We ran r²SCAN+rVV10 on Fm-3m LaSb(100) on R-3m MgCN2(01-12) (remark: this method failed a lab check: work of separation) and found that its interface separation energy is 0.51 J m⁻².
We ran r²SCAN+rVV10 on P63/mmc Zr(0001) on Cmcm InVO4(010) (remark: this method failed a lab check: work of separation) and found that its interface separation energy is 4.04 J m⁻².
We ran r²SCAN+rVV10 on β′-NbRu(101) on top of rhombohedral KLaO2(10-14) (remark: this method failed a lab check: work of separation) and found that its interface separation energy is 1.31 J m⁻².
When Pnnm RuAs2(101) on I-42m Cu2CdSnTe4(001) is calculated with r²SCAN+rVV10, the interface separation energy is 1.32 J m⁻², the minimum distance across the interface d_min is 2.51 Å and the interface dipole Δ is 0.05 eV.
When Sb(0001) on a rock salt-structured ScN(001) substrate is calculated with r²SCAN+rVV10 (remark: this method failed its lab check), the work of interfacial separation per unit area is 0.45 J m⁻², the metal–substrate work of adhesion W_a (not exceeding 2σ_metal) is 0.45 J m⁻² and the wetting angle θ is 60 degrees.
When hexagonal WS2(0001) on top of trigonal AlPO4(0001) is calculated with r²SCAN+rVV10, the interface separation energy is 0.30 J m⁻², the minimum distance across the interface d_min is 2.71 Å and the interface dipole Δ is -0.64 eV.
When tetragonal Fe2B(211) on top of cubic La(100) is calculated with r²SCAN+rVV10, the interface separation energy is 3.18 J m⁻², the minimum distance across the interface d_min is 2.75 Å and the ΔΦ (Fe2B relative to La) is 1.95 eV.
We ran r²SCAN+rVV10 on orthorhombic NdRhO3(001) on top of tetragonal HgCdTe2(100) [zincblende (110)] and found that its interface separation energy is 0.82 J m⁻², its minimum distance across the interface d_min is 2.17 Å and its interface dipole Δ is -0.14 eV.
When monoclinic SrGa4O7(100) on top of orthorhombic PtF4(010) is calculated with r²SCAN+rVV10, the interface separation energy is 1.63 J m⁻², the minimum distance across the interface d_min is 1.98 Å and the interface dipole Δ is -7.36 eV.
When tetragonal CdGeAs2(100) on top of tetragonal CdSnP2(100), fit 3 is calculated with r²SCAN+rVV10, the interface separation work (W_sep) is 1.67 J m⁻², the closest atomic contact across the interface is 2.35 Å and the interface dipole Δ is -0.06 eV.
When rhombohedral IrF3(10-14) on top of trigonal Te(10-10) is calculated with r²SCAN+rVV10, the interface separation energy is 2.15 J m⁻², the minimum distance across the interface d_min is 2.46 Å and the interface dipole Δ is 2.44 eV.
When Ta(110) on a β-YF3-structured YF3(010) substrate is calculated with r²SCAN+rVV10 (remark: this method failed a lab check: a work of adhesion's change between two substrates), the work of interfacial separation per unit area is 0.72 J m⁻², the metal–substrate work of adhesion W_a (not exceeding 2σ_metal) is 0.72 J m⁻² and the wetting angle θ is 138 degrees.
We ran r²SCAN+rVV10 on loellingite FeAs2(101) on top of tetragonal BaHfN2(001) and found that its interface separation energy is 1.11 J m⁻², its minimum distance across the interface d_min is 2.09 Å and its interface dipole Δ is 4.55 eV.
When cubic BN(110) on top of cubic SnTe(110) is calculated with r²SCAN+rVV10, the interface separation energy is 0.37 J m⁻², the minimum distance across the interface d_min is 2.95 Å and the interface dipole Δ is 0.24 eV.
We ran r²SCAN+rVV10 on wurtz-stannite Cu2MgSiS4(010) on top of tetragonal InGaSb2(100) [zincblende (110)] and found that its interface separation energy is 0.56 J m⁻², its minimum distance across the interface d_min is 2.59 Å and its interface dipole Δ is 0.13 eV.
We ran r²SCAN+rVV10 on cubic Mg2Sn(110) on top of sulvanite-type Cu3TaTe4(110) and found that its interface separation energy is 0.73 J m⁻², its minimum distance across the interface d_min is 2.50 Å and its interface dipole Δ is 0.23 eV.